Compound & Space group & System & Method & Result \\
\hline
Hf2Zr3Sb3 & #193 & point defect v_Sb^{×}, 32-atom cell & DFT (r2SCAN) & mean density of states in a window of roughly ±0.4 eV centred on EF 0.707 states/eV per atom \\
L10 NiFe & - & point defect Ag_Fe, 1 in 16 & r2SCAN+rVV10 & mean density of states in a window of roughly ±0.4 eV centred on EF 0.630 states/eV per atom; spin polarisation of the electronic states near the Fermi level -58.42 %; total magnetic moment per cell 54.02 μ_B; largest on-site spin moment 3.041 μ_B \\
ScZrRh2 & P4/mmm & - & rev-vdW-DF2 & mean density of states in a window of roughly ±0.4 eV centred on EF 0.760 states/eV per atom \\
ordered Ge0.5Si5.5C & #8 & point defect v_Si^{×} (site 11 of 11), 28-atom cell & r2SCAN+SOC & mean density of states in a window of roughly ±0.4 eV centred on EF 0.134 states/eV per atom \\
Y4IrTe3 & #65 & point defect Y_Te^{×} (site 1 of 2), 32-atom cell & DFT-PBEsol & mean density of states in a window of roughly ±0.4 eV centred on EF 0.704 states/eV per atom \\
WSi7C8 & #6 & point defect B_C (site 2 of 8), 1 in 16 & DFT (r2SCAN) & mean density of states in a window of roughly ±0.4 eV centred on EF 0.165 states/eV per atom \\
Y2Ta2C3 & P-1 & - & DFT (r2SCAN) & mean density of states in a window of roughly ±0.4 eV centred on EF 0.386 states/eV per atom \\
YB2C2 & #140 & point defect Ta_Y, 1 in 8 & WC & mean density of states in a window of roughly ±0.4 eV centred on EF 0.168 states/eV per atom \\
Ti3MoRu2 & #123 & point defect Fe_Ru, 1 in 8 & MS0 & mean density of states in a window of roughly ±0.4 eV centred on EF 0.649 states/eV per atom \\
Sr3Mg2Au4Ga2 & #164 & point defect v_Sr^{×} (12-fold site), 33-atom cell & mBEEF & mean density of states in a window of roughly ±0.4 eV centred on EF 0.491 states/eV per atom \\
Ir3S8 & #148 & point defect As_S (3-fold site), 1 in 24 & MS-B86bl & mean density of states in a window of roughly ±0.4 eV centred on EF 0.212 states/eV per atom \\
ScIrRh6 & #225 & - & DFT (LDA) & mean density of states in a window of roughly ±0.4 eV centred on EF 0.935 states/eV per atom \\
ScPdAg & #107 & point defect Co_Pd, 1 in 9 & r2SCAN+rVV10 & mean density of states in a window of roughly ±0.4 eV centred on EF 0.511 states/eV per atom; spin polarisation of the electronic states near the Fermi level -1.21 %; total magnetic moment per cell 1.644 μ_B; largest on-site spin moment 1.877 μ_B \\
TiGa3O6 & R3 & - & rMS-RPBEl & mean density of states in a window of roughly ±0.4 eV centred on EF 0.262 states/eV per atom; spin polarisation of the electronic states near the Fermi level 97.38 %; largest on-site spin moment 0.875 μ_B \\
Zr4GaC2 & #63 & point defect Zr_Ga^{×}, 42-atom cell & r2SCAN-L & mean density of states in a window of roughly ±0.4 eV centred on EF 0.500 states/eV per atom \\
ZrCrB & #129 & point defect v_Cr^{×}, 24-atom cell & hybrid DFT (HSE06) & mean density of states in a window of roughly ±0.4 eV centred on EF 0.575 states/eV per atom \\
RuNi5Al6 & #65 & - & DFT (r2SCAN) & mean density of states in a window of roughly ±0.4 eV centred on EF 0.446 states/eV per atom \\
La2Pt5Zn5 & #47 & - & hybrid DFT (HSE06) & mean density of states in a window of roughly ±0.4 eV centred on EF 0.369 states/eV per atom \\
CaCu2AlS4 & I-42m & neutral S-on-Al antisite, 32-atom cell & DFT-PBEsol & mean density of states in a window of roughly ±0.4 eV centred on EF 0.272 states/eV per atom \\
HfNi3Ge2 & P63/mmc & - & r2SCAN+rVV10 & mean density of states in a window of roughly ±0.4 eV centred on EF 0.553 states/eV per atom \\
TiTa2WN4 & #156 & point defect Pb_Ta (site 1 of 2), 1 in 8 & hybrid DFT (HSE06) & mean density of states in a window of roughly ±0.4 eV centred on EF 0.177 states/eV per atom \\
CaRu2Zn2B & #123 & point defect v_Ru^{×}, 24-atom cell & r2SCAN+SOC & mean density of states in a window of roughly ±0.4 eV centred on EF 0.574 states/eV per atom \\
La3Ag2Al7 & #166 & - & HSEsol & mean density of states in a window of roughly ±0.4 eV centred on EF 0.333 states/eV per atom \\
La3Pt9ZnB2 & P-3m1 & - & r2SCAN+SOC & mean density of states in a window of roughly ±0.4 eV centred on EF 0.227 states/eV per atom \\
Ti2W2C3 & R3m & - & DFT (r2SCAN) & mean density of states in a window of roughly ±0.4 eV centred on EF 0.407 states/eV per atom \\
Ta2NbCN2 & #156 & - & optB86b-vdW & mean density of states in a window of roughly ±0.4 eV centred on EF 0.420 states/eV per atom \\
Cu4Al & #198 & point defect Pb_Al, 25% Pb & r2SCAN+SOC & mean density of states in a window of roughly ±0.4 eV centred on EF 0.223 states/eV per atom \\
Ni2AlO4 & #141 & point defect v_Ni^{×}, 28-atom cell & WC & mean density of states in a window of roughly ±0.4 eV centred on EF 0.401 states/eV per atom; spin polarisation of the electronic states near the Fermi level 50.07 %; total magnetic moment per cell 8.171 μ_B; largest on-site spin moment 1.368 μ_B \\
HfZr3Sb2P2 & #156 & - & MS-PBEl & mean density of states in a window of roughly ±0.4 eV centred on EF 0.285 states/eV per atom \\
PtAgBi2O6 & #146 & point defect B_i^{×}, 30-atom cell & hybrid DFT (HSE06) & mean density of states in a window of roughly ±0.4 eV centred on EF 0.000 states/eV per atom \\
Sc3RhIn3Sn2 & #157 & - & r2SCAN+rVV10 & mean density of states in a window of roughly ±0.4 eV centred on EF 0.426 states/eV per atom \\
Sr2Pt4GaAl3 & P-4m2 & - & hybrid DFT (HSE06) & mean density of states in a window of roughly ±0.4 eV centred on EF 0.377 states/eV per atom \\